Simulation summary

the reaction SiClI2* → SiI2* + Cl* on Si-terminated ZrSi2(021) (axes c < a < b) | optB88-vdW//rev-vdW-DF2 (remark: not checked against measurements) | reaction energy (each species adsorbed separately): -0.67 eV
the reaction SiH2Cl2* → SiHCl2* + H* on Si-terminated CoSi2(111) precovered with 6.3 CH2CHCH2 per nm², 1.12 nm² cell | RPBE//rev-vdW-DF2 (remark: the surface itself rearranges; an adsorbed state may be short-lived; the search may have missed a lower arrangement of the layer; the barrier may be too low, as DFT didn't follow the whole path; a lower path may have been missed) | reverse activation barrier from the separately adsorbed products: 1.17 eV
gas-phase reaction Al(OH<sub>2</sub>)⁺ → Al + H<sub>2</sub>O⁺ | ωB97M-V//ωB97X-D3(BJ) (remark: not checked against measurements) | dissociation energy at 0 K: 7.97 eV
IrO–acac bond cleavage in IrO(acac)*, leaving IrO* and acac*, on Ir(111), acac: acetylacetonate | harmonic transition-state theory on RPBE//rev-vdW-DF2 (remark: DFT didn't follow the whole path; the saddle is mainly another motion than the bond's breaking) | log10 of the forward rate constant in s⁻¹ (200 °C): 3.4 | log10 of the forward rate constant in s⁻¹ (300 °C): 5.0 | log10 of the forward rate constant in s⁻¹ (400 °C): 6.2 | log10 of the backward rate constant in s⁻¹ (300 °C, per site at unit coverages): 3.8
Mo(110), with half a layer of O in threefold hollows (2×1), C atom (bonded to 2 H and 2 C; 1.9 Å above the adsorbate-free surface's top heavy atom) of intact adsorbed 3-hexyne, coverage 0.89 per nm² | r2SCAN ΔSCF on r2SCAN+rVV10 geometries (remark: not checked against measurements; a bond of the surface opens) | core-level C 1s binding-energy shift (relative to C bonded to 2 H and 2 C in gaseous hexyne, after adding the adsorbate-free surface's work function): -1.85 eV | initial-state part of the C 1s shift (relative to C bonded to 2 H and 2 C in gaseous hexyne, after adding the adsorbate-free surface's work function): 0.47 eV | final-state (screening) part of the C 1s shift (relative to C bonded to 2 H and 2 C in gaseous hexyne, after adding the adsorbate-free surface's work function): -2.32 eV
gas-phase oxidative addition MoCp(CO)(NO) + H2 → MoH2Cp(CO)(NO) | ωB97X-D3(BJ) (remark: a species has a lower, rearranged form; a species is a high-lying quintet, not what would really form) | Hirshfeld charge on the Mo in the product: 0.46 e
NiF adsorbed on Ni/Si-terminated NiSi(111) | rev-vdW-DF2 (remark: this method missed its lab check; a bond is so stretched that an adsorbate may be little more than its pieces; some starts fell apart, so it may be short-lived) | formation energy (against Ni(s), HF(g) and H2(g)): -1.26 eV
Br adatom on Si-terminated NbSi<sub>2</sub>(10-12) | detailed balance with unit sticking on rev-vdW-DF2 (remark: this method missed its lab check on binding energies) | log10 of the desorption rate constant in s⁻¹ (200 °C): -20.1 | log10 of the desorption rate constant in s⁻¹ (300 °C): -14.1 | log10 of the desorption rate constant in s⁻¹ (400 °C): -10.0
wurtzite-structure Ga<sub>0.75</sub>Sc<sub>0.25</sub>N with 8.33% of its cation sites occupied by Y, no applied stress, one quasirandom Ga<sub>32</sub>Sc<sub>12</sub>Y<sub>4</sub>N<sub>48</sub> supercell, single-domain homogeneous reversal by way of the h-BN-type structure | r2SCAN meta-GGA | spontaneous polarization (half the charge switched along c): 112.9 μC/cm²
NiSi<sub>2</sub>, B step (close-packed, with a triangular microfacet) on the (111) surface, fluorite structure, unreconstructed, terrace ending in a whole Si-Ni-Si layer, one layer high, from the vicinal (331) surface with terraces 7.7 Å wide, second lowest-energy edge termination in PBEsol at midway chemical potentials, whose least coordinated atom is Ni with 4 neighbours, with 1 fewer Si atom per period than the crystal and its terraces would have | DFT (PBEsol) | lowering of the step energy by relaxation (per period): 317 meV | number of missing neighbours per period (within 2.80 Å, beyond the terraces'): 3.33 | step period: 3.81 Å | step height: 3.11 Å
GaN (P6<sub>3</sub>mc, No. 186), slip by 1/3[-12-10] on (10-10), interplanar spacing at the slip plane 1.79 Å, 3% compressive strain normal to the slip plane, work against the constant normal stress included | r2SCAN meta-GGA | slip vector length: 3.184 Å
beta-Si<sub>3</sub>N<sub>4</sub>, point defect N<sub>Si</sub>, spin-polarized, total moment 1 μB at charge state 0 and 0 μB at charge state -1, not the lowest-energy structure but a metastable one at charge state -1 | r2SCAN meta-GGA (remark: this method missed its lab check) | transition level above valence band (0/-1): 1.84 eV | transition level below conduction band (0/-1): 3.15 eV
HfO<sub>2</sub> in the centrosymmetric orthorhombic Pbcn structure with gadolinium and scandium substituting for 3.12% and 3.12% of the cations, respectively, and charge-balancing vacancies at 1.56% of the oxygen positions, relaxed lattice parameters and positions (zero stress), one Hf<sub>30</sub>GdScO<sub>63</sub> SQS, no configurational averaging | r2SCAN+rVV10 | mean Bader charge of Gd: 2.20 e | mean Bader charge of Hf: 2.73 e | mean Bader charge of Sc: 2.14 e | mean Bader charge of O: -1.37 e
Ni<sub>5</sub>Al<sub>3</sub> (Cmmm, No. 65), off-stoichiometric with 0.2 at% extra Ni, axes chosen so that a < b | PBEsol + dilute-defect thermodynamics (remark: the same calculation in r2SCAN missed its lab check on diffusion in compounds) | effective activation energy at 300 °C of diffusion by the Ni vacancy, formation plus migration (along a): 2.57 eV | effective activation energy at 300 °C of diffusion by the Ni interstitial, formation plus migration (along a): 4.04 eV
gaseous CI3⁺, singlet, cation of: triiodomethyl radical | ωB97X-D3(BJ) | Hirshfeld charge on the C atom: -0.06 e | Hirshfeld charge on each I atom: 0.35 e
gas-phase reaction RuCp2 + H2O → RuCp(OH) + CpH | transition-state theory on ωB97M-V//PBE0-D3(BJ) (remark: not checked against measurements; the saddle lies below the separated products; the barrier from the reactants' complex may be much higher) | log10 of the rate per molecule in s⁻¹ under 100 Pa of the co-reactant (200 °C): -21.1 | log10 of the rate per molecule in s⁻¹ under 100 Pa of the co-reactant (300 °C): -16.8 | log10 of the rate per molecule in s⁻¹ under 100 Pa of the co-reactant (400 °C): -13.7
Mo<sub>2</sub>N (I4<sub>1</sub>/amd, No. 141), vacancy-mediated gold diffusion, replacing molybdenum, with a molybdenum-site vacancy as its partner | PBEsol on r2SCAN geometries (remark: not checked against measurements; the host's order may not be its lowest; the perfect host can distort, which makes this less sure; activation energies built on it missed their lab check) | migration barrier (in all three dimensions): 3.25 eV | top of the highest hop in which the guest moves (above the lowest guest-vacancy pair): 2.56 eV
Si–O bond cleavage in Si(OH)<sub>3</sub>-OSn(OH)<sub>3</sub> (tin silicate cluster model) by HF<sub>2</sub>⁻ in aqueous solution, 3 extra explicit H2O, [etchant] = 1 M, associative pathway | ωB97M-V/C-PCM//B3LYP-D4 (remark: this method missed its lab check; in ωB97M-V/SMD it lies below a neighboring minimum, so is no barrier from that side; includes the metal's uptake of water; the metal may hold too few waters; forms with a further bridge, which can be much lower, were left out) | Gibbs energy of the second transition state relative to the separated reactants (H transfer, 25 °C): -33.6 kJ/mol
gas-phase reaction [La(NMe2)3]2 → 2 La(NMe2)3 | PBE0-D3(BJ) (remark: not checked against measurements) | dissociation enthalpy at 298 K: 197.2 kJ/mol | reaction entropy at 298 K and 1 bar: 195 J/(mol K)
interstitial H in a-InGaZnO<sub>4</sub> at a reduced density of 5.53 g/cm³, structure 6, 168 atoms per cell, E<sub>F</sub> = E<sub>C</sub>, μ = ½E(H<sub>2</sub>) | HSE06 hybrid DFT (remark: a learned potential made the glass; not checked against measurements; includes a lasting rearrangement of the glass) | formation energy at the most stable site (charge -1, as a hydroxyl beside two trapped electrons): -0.23 eV
ZrAl (Cmcm), Zr vacancy | RPBE + dilute-defect thermodynamics (remark: not checked against measurements) | effective formation energy at low temperature (stoichiometric crystal): 2.78 eV
O vacancy close to the interface between Al<sub>2</sub>O<sub>3</sub> and 4H-SiC(0001), 5.3 Å into the amorphous Al2O3 from interface 2, the C face, (000-1), of 4H-SiC against Al2O3, at a site bonded to 3 Al, Fermi level at the VBM of 4H-SiC, against O2 molecules | HSE06 hybrid DFT (remark: one site in one model; a lower structure may be missing; not checked against measurements) | formation energy (charge +2): 2.07 eV
the gas-phase dissociative electron attachment e⁻ + Te(tBu)F → TeF + tBu⁻ | PBE0-D3(BJ)//ωB97X-D3(BJ) (remark: not checked against measurements) | thermochemical threshold energy at 0 K: 2.28 eV
the gas-phase addition RuO4 + CH3OH → RuO3(CH3O)(OH) | transition-state theory with Eckart tunneling on PBE0-D3(BJ)//ωB97X-D3(BJ) (remark: not checked against measurements; may be far slower at low pressure) | log10 of the rate constant in cm³ molecule⁻¹ s⁻¹ (100 °C, high-pressure limit): -28.6 | log10 of the rate constant in cm³ molecule⁻¹ s⁻¹ (200 °C, high-pressure limit): -25.4 | log10 of the rate constant in cm³ molecule⁻¹ s⁻¹ (300 °C, high-pressure limit): -23.3 | log10 of the rate constant in cm³ molecule⁻¹ s⁻¹ (400 °C, high-pressure limit): -21.8